Calculated properties

| Crystal | System | Theory | Remark | Result |
|---|---|---|---|---|
| Ru (0001), bare | reaction EtSH → C2H5S* + H* (EtSH = ethanethiol), A = 1.01 nm² per cell | r2SCAN+rVV10 | not checked against measurements | ΔE_rxn (separated reactants → adsorbed products) -3.37 eV |
| loss of one H atom from adsorbed CH2CH(CH2)O to the Mo(321) surface, leaving CH2CH(CH)O* and H* | - | rev-vdW-DF2 | not checked against measurements | energy change of the surface reaction, each species adsorbed on its own -0.21 eV |
| Si(111) capped by a monolayer of H, one on each topmost Si | etch step (*Si)GeH(OH)2 → *SiH + Ge(OH)2(g) (Ge(OH)2 leaving), surface area of 1.15 nm² per cell | RPBE//r2SCAN+rVV10 | not checked against measurements | ΔE to the adsorbed final state, prior to desorption 0.09 eV |
| loss of one H atom from adsorbed CH3CH(CH2)OH to the Ir(111) surface, leaving CH3C(CH2)OH* and H* | - | r2SCAN+rVV10//rev-vdW-DF2 | not checked against measurements | energy change of the surface reaction, each species adsorbed on its own -0.36 eV |
| Si0.5Ge0.5(100)-(2×1), with one F on each dimer atom | etch step (*Si)2GeF2 + F(g) → (*Si)GeF3 + *Si• (F• breaking the Ge-Si back bond, from the Ge side; once the site has reacted with 1 F2), Ge site with initial d(Ge–F) = 1.72, 1.77 Å and d(Ge–Si) = 2.39, 2.40 Å, 1.22 nm² supercell | HSE06-D3(BJ)//r2SCAN+rVV10 | not checked against measurements; one random arrangement of the alloy; the path was followed in a higher electronic state | reaction energy referenced to the separated reactants -2.83 eV |
| reaction TiBr* → Ti* + Br* on Si-terminated C54-TiSi2(111) precovered with 8.8 Si per nm² | in-plane cell area 1.36 nm² | RPBE//rev-vdW-DF2 | this method puts whole depositions too far uphill | energy change of the surface reaction, each species adsorbed on its own 0.82 eV |
| elementary step cyclo[CH(O)CHCHCHCH]* + O* -> cyclo[CCHCH(O)CHCH]* + OH* on the W(110) surface | - | r2SCAN+rVV10//rev-vdW-DF2 | not checked against measurements | energy change of the surface reaction, each species adsorbed on its own 1.14 eV |
| hydroxylated α-cristobalite SiO2(101) (single silanols, 4.9 OH/nm²) | reaction O-SiH3* + NH2 → O-SiH2* + NH3 (hydrogen abstraction by a radical; following O-H* + SiH3(NiPr2) → O-SiH3* + HNiPr2; the grafted Si is bonded to one O of the surface), in-plane supercell area of 1.63 nm² | RPBE//r2SCAN+rVV10 | not checked against measurements | energy of reaction ΔE_r (reactants and products both separated) -0.86 eV; E(adsorbed products before desorption) − E(separated reactants) -1.09 eV; ΔE for desorption of the volatile product 0.24 eV |
| amorphous Al2O3 with 7.2 OH per nm², carrying the product of Mo(cht)(CO)3 → Mo(cht)(CO)2* + CO | reaction Mo(cht)(CO)2* + H2 → Mo(cht)(CO)(H2)* + CO, A = 1.11 nm² per cell | r2SCAN+rVV10 | not checked against measurements; one patch of a glass that a learned potential made; the slab has a lower form | ΔE_rxn (separated reactants → adsorbed products) 1.07 eV; reaction energy including product desorption, relative to the separated reactants 1.32 eV; reaction energy for desorption of the gaseous product 0.25 eV |
| the reaction Rh(CH2CHCHCH2)(Cp)* + H* → Rh(CH2CHCHCH2)* + CpH* on Rh(211) | - | optB88-vdW//rev-vdW-DF2 | this method puts whole depositions too far uphill | energy change of the surface reaction, each species adsorbed on its own -0.97 eV |
| Cu2O(100) surface bearing 5.6 bridging OH groups per nm², representing the native oxide of copper | reaction OH* + BuSH → SBu* + H2O (BuSH = butanethiol), A = 1.43 nm² per cell | rev-vdW-DF2//r2SCAN+rVV10 | not checked against measurements | reaction energy including product desorption, relative to the separated reactants -1.16 eV |
| hydroxylated wurtzite ZnO(10-10), with 3.0 terminal OH, 3.0 bridging OH and 3.0 H2O per nm² | reaction O-H* + ZrCl4 → O-ZrCl3* + HCl (first ligand exchange), A = 1.34 nm² per surface cell | RPBE//r2SCAN+rVV10 | not checked against measurements | E(separated products, best site found) − E(separated reactants) 0.54 eV |
| chlorine-covered silicon (001)-2×1 surface with its in-plane lattice parameter changed by −3.0% | reaction C (second layer) + Si (top layer) → C (top layer) + Si (second layer) (direct exchange between the top two layers; the two bonded atoms swap places directly, with no adatom or vacancy to help), A = 2.22 nm² per surface cell | rev-vdW-DF2//r2SCAN+rVV10 | not checked against measurements | net energy change on reaction, ΔE 1.41 eV |
| the reaction SiH4* + Cl* → SiH3* + HCl* on Si-terminated CoSi2(111) | - | RPBE//rev-vdW-DF2 | not checked against measurements; an adsorbed state has a lower form, perhaps behind a barrier | energy change of the surface reaction, each species adsorbed on its own -0.01 eV |
| clean (100)-oriented TiN surface | reaction [C4H9S]* + MoO2Br2 → Br* + [C4H9S]MoO2Br* at a full inhibitor layer of butanethiol (bound by BuSH → C4H9S* + ½ H2; 5.6 per nm²), less one molecule per cell,, A = 1.78 nm² per cell | r2SCAN+rVV10 | not checked against measurements; in the adsorbed product the ligand only bridges to the surface; other bonds change too; the reference layer relaxed to a lower form | ΔE_rxn (separated reactants → adsorbed products) -2.16 eV |
| amorphous HfO2 surface with an OH density of 6.7 nm⁻² | reaction O-H* + MoO2Cl2 → O-MoO2Cl* + HCl at a full inhibitor layer of trimethoxy(propyl)silane (bound by Si(nPr)(OMe)3 + H* → SiC5H13O2* + CH4O; 2.5 per nm²), less one molecule per cell,, A = 1.19 nm² per cell | HSE06-D3(BJ)//r2SCAN+rVV10 | not checked against measurements; one patch of a glass that a learned potential made; the separated products may be too high | reaction energy including product desorption, relative to the separated reactants -0.82 eV |